DFT results

Crystal & Space group & expt. & Theory & Remark & Result \\
\hline
Ta3Te5 & C2/m, #12 & - & r²SCAN+rVV10 & - & largest site-resolved magnetic moment 0.22 Bohr magnetons; magnetization 0.00 T; absolute value of the spin polarization at E_F 0.00 %; energy of the lowest non-ferromagnetic order relative to the ferromagnetic state -4 meV per magnetic atom \\
MgMnTa2Se6 & P3 & - & r²SCAN+rVV10 & the magnetic order is undecided & largest site-resolved magnetic moment 4.37 Bohr magnetons; magnetization 0.03 T; absolute value of the spin polarization at E_F 11 %; energy of the lowest non-ferromagnetic order relative to the ferromagnetic state -22 meV per magnetic atom \\
Cr3O4 & I41/amd, #141 & - & r²SCANh & the magnetic order is undecided & largest site-resolved magnetic moment 3.03 Bohr magnetons; magnetization 0.00 T; energy of the lowest non-ferromagnetic order relative to the ferromagnetic state -35 meV per magnetic atom \\
LiY & P21/m, #11 & - & r2SCAN & the magnetic order is undecided & largest site-resolved magnetic moment 0.43 Bohr magnetons; magnetization 0.06 T; absolute value of the spin polarization at E_F 7 %; energy of the lowest non-ferromagnetic order relative to the ferromagnetic state 0.0 meV per magnetic atom \\
VMo3N4 & P63mc & - & r2SCAN & - & largest site-resolved magnetic moment 0.91 Bohr magnetons; magnetization 0.04 T; absolute value of the spin polarization at E_F 50 %; energy of the lowest non-ferromagnetic order relative to the ferromagnetic state 7 meV per magnetic atom \\
spinel CoO2 & - & - & r²SCAN+U & - & largest site-resolved magnetic moment 1.06 Bohr magnetons; magnetization 0.00 T; energy of the lowest non-ferromagnetic order relative to the ferromagnetic state -20 meV per magnetic atom \\
La2Y2MnFe3O12 & P21/c, #14 & - & r2SCAN & - & largest site-resolved magnetic moment 3.79 Bohr magnetons; magnetization 0.00 T; energy of the lowest non-ferromagnetic order relative to the ferromagnetic state -154 meV per magnetic atom \\
V4Ni2C & Fd-3m & - & r2SCAN & the magnetic order is undecided & largest site-resolved magnetic moment 0.66 Bohr magnetons; magnetization 0.00 T; absolute value of the spin polarization at E_F 0.00 %; energy of the lowest non-ferromagnetic order relative to the ferromagnetic state -19 meV per magnetic atom \\
Sr2LaMn2FeO9 & P-3c1 & - & r²SCAN+U & - & largest site-resolved magnetic moment 3.88 Bohr magnetons; magnetization 0.00 T; energy of the lowest non-ferromagnetic order relative to the ferromagnetic state -6 meV per magnetic atom \\
RbFeSiO4 & P312 & - & r2SCAN & - & largest site-resolved magnetic moment 3.60 Bohr magnetons; magnetization 0.00 T; energy of the lowest non-ferromagnetic order relative to the ferromagnetic state -183.9 meV per magnetic atom \\
FePdSbO5 & P-1, #2 & - & r²SCAN+U+rVV10 & - & largest site-resolved magnetic moment 3.87 Bohr magnetons; magnetization 0.00 T; energy of the lowest non-ferromagnetic order relative to the ferromagnetic state -11 meV per magnetic atom \\
Cr2NbO6 & Fdd2, #43 & - & r²SCAN+U & - & largest site-resolved magnetic moment 2.21 Bohr magnetons; magnetization 0.62 T; energy of the lowest non-ferromagnetic order relative to the ferromagnetic state 9 meV per magnetic atom \\
YNiTiS5 & C2/m & - & r²SCAN+rVV10 & - & largest site-resolved magnetic moment 1.16 Bohr magnetons; magnetization 0.01 T; absolute value of the spin polarization at E_F 34 % \\
CoF3 & C2/m, #12 & CoF3 (rhombohedral VF3 type, R-3c): ordered moment 4.4 μB (for Co, neutron diffraction) & HSE06 & - & largest site-resolved magnetic moment 3.17 Bohr magnetons; magnetization 0.00 T; energy of the lowest non-ferromagnetic order relative to the ferromagnetic state -150 meV per magnetic atom \\
Ra2ThMoO6 & Fm-3m, #225 & - & HSE06 & - & largest site-resolved magnetic moment 1.05 Bohr magnetons; magnetization 0.00 T; energy of the lowest non-ferromagnetic order relative to the ferromagnetic state -36 meV per magnetic atom \\
Mn2Co4B3 & Pmma, #51 & - & r2SCAN & - & largest site-resolved magnetic moment 2.90 Bohr magnetons; magnetization 1.62 T; absolute value of the spin polarization at E_F 31 %; energy of the lowest non-ferromagnetic order relative to the ferromagnetic state 44 meV per magnetic atom \\